Simulation summary

amorphous indium-zinc oxide (2:1 In:Zn), O atom (bonded to 3 In and 1 Zn at 1.87 to 2.35 Å), defect-free, quenched sample 3; HSE06 on r2SCAN geometries (remark: such values missed their lab check; a learned potential made the glass); quadrupole coupling C_Q of ¹⁷O 1.94 MHz
amorphous gallium-zinc oxide (5:1 Ga:Zn), O atom (bonded to 3 Ga at 1.83 to 2.08 Å), defect-free, quenched sample 7; HSE06 on r2SCAN geometries (remark: such values missed their lab check; a learned potential made the glass); quadrupole coupling C_Q of ¹⁷O 5.84 MHz